DFT results

* Al3Ti [I4/mmm], free-standing 1.83 nm thick (112) film, D022 structure, 8 atomic layers, 300 K, current along [1-10]: RPBE on rescaled r2SCAN geometries (remark: not checked against measurements; functionals differ widely on its moments) ballistic conductance per unit width for a Fermi level shift of -0.2 eV 9.11 G₀/nm, ballistic conductance per unit width for a Fermi level shift of -0.1 eV 7.82 G₀/nm, ballistic conductance per unit width for a Fermi level shift of +0.1 eV 6.87 G₀/nm, ballistic conductance per unit width for a Fermi level shift of +0.2 eV 6.38 G₀/nm
* Al3Hf [I4/mmm], unsupported (101) film with a thickness of 1.16 nm, made, tI8 D0₂₂ lattice, 13-layer slab cut 0.90 Å above the next Al layer, Al termination top and bottom, at 300 K, current parallel to [1-1-1]: PBEsol on rescaled r2SCAN geometries (remark: not checked against measurements; partly reconstructed from the ideal cut) ballistic-limit G/W 5.15 G₀/nm, area-normalized ballistic conductance 0.343 ×10¹⁵ S/m², ballistic conductance per area normalized to the bulk value 0.708, conductivity relative to bulk at the same constant relaxation time 0.562
* WSi2 [I4/mmm], free-standing 1.14 nm thick (110) film, 5 atomic layers, with 5.6 H atoms/nm² adsorbed in an ordered layer on the top face, 300 K, current along [1-10]: PBEsol + non-self-consistent spin-orbit coupling on rescaled r2SCAN geometries (remark: not checked against measurements) ballistic-limit G/W 5.88 G₀/nm, area-normalized ballistic conductance 0.402 ×10¹⁵ S/m², ballistic conductance per area normalized to the bulk value 3.04, conductivity relative to bulk at the same constant relaxation time 1.63, ballistic conductance normalized to the clean-film value in the same crystallographic direction 0.940
* Os2Al3 [I4/mmm], unsupported (110) film with a thickness of 0.88 nm, made, 4 atomic layers thick, [1-10] transport direction, T = 300 K: PBEsol + non-self-consistent spin-orbit coupling on rescaled r2SCAN geometries (remark: not checked against measurements) ballistic-limit G/W 6.26 G₀/nm, area-normalized ballistic conductance 0.552 ×10¹⁵ S/m², ballistic conductance per area normalized to the bulk value 0.996, conductivity relative to bulk at the same constant relaxation time 0.474
* AuAl2 [Fm-3m], unsupported (110) film with a thickness of 0.85 nm, made, 4 atomic layers thick, [1-10] transport direction, T = 300 K: PBEsol on rescaled r2SCAN geometries (remark: not checked against measurements) ballistic-limit G/W 7.62 G₀/nm, area-normalized ballistic conductance 0.695 ×10¹⁵ S/m², ballistic conductance per area normalized to the bulk value 0.969, conductivity relative to bulk at the same constant relaxation time 0.690
* ScAl [Pm-3m], unsupported (110) film with a thickness of 1.43 nm, made, 6 atomic layers thick, [001] transport direction, T = 300 K: PBEsol on rescaled r2SCAN geometries (remark: not checked against measurements) ballistic-limit G/W 6.83 G₀/nm, area-normalized ballistic conductance 0.373 ×10¹⁵ S/m², ballistic conductance per area normalized to the bulk value 1.00, conductivity relative to bulk at the same constant relaxation time 0.917
* Nb3Al [Pm-3n], unsupported (100) film with a thickness of 1.5 nm, made, 11 atomic planes ending in Al/Nb at each surface, along whichever <100> direction in the film plane conducts better, 300 K: PBEsol on rescaled r2SCAN geometries (remark: not checked against measurements; functionals differ widely on its moments) ballistic-limit G/W 7.73 G₀/nm, area-normalized ballistic conductance 0.404 ×10¹⁵ S/m², ballistic conductance per area normalized to the bulk value 0.417, conductivity relative to bulk at the same constant relaxation time 0.226
* CuAl2 [I4/mcm], free-standing 0.75 nm thick (101) film, 12 atomic layers, both faces Al-terminated and cut 0.34 Å above the next Cu layer, with 4.3 Cl atoms/nm² adsorbed in an ordered layer on the top face, 300 K, current along [1-1-1]: r2SCAN meta-GGA (remark: not checked against measurements) ballistic-limit G/W 5.48 G₀/nm, area-normalized ballistic conductance 0.567 ×10¹⁵ S/m², ballistic conductance per area normalized to the bulk value 0.593, conductivity relative to bulk at the same constant relaxation time 0.287, ballistic conductance normalized to the clean-film value in the same crystallographic direction 0.879